Computed values

1. bixbyite In2O3 [Ia-3], Sn on In's site next to a vacancy of In, charge -1, spin 1/2, on the In site with 6 O at a mean 2.18 Å and the In site with 6 O at a mean 2.19 Å, about C1 symmetry, nucleus: In with 6 O at 2.12 to 2.23 Å, 4.7 Å from the atom with the most spin: r2SCAN on HSE06 geometries (remark: this charge is never the stable one; the isotropic part lacks core polarization) A_iso(¹¹⁵In) -26.1 MHz, anisotropic ¹¹⁵In hyperfine interaction constant b (A∥ = a + 2b) 1.01 MHz
2. monoclinic InGaZnO4 (IGZO) [P2/m], Zn-site Li (LiZn), Ga and Zn ordered in rows, charge 0, spin 1/2, about C1 symmetry, nucleus: In with 6 O at 2.14 to 2.26 Å, 3.11 Å from the atom with the most spin: DD-PBE0 on HSE06 geometries (remark: the isotropic part lacks core polarization) A_iso(¹¹⁵In) -15.0 MHz, anisotropic ¹¹⁵In hyperfine interaction constant b (A∥ = a + 2b) -0.52 MHz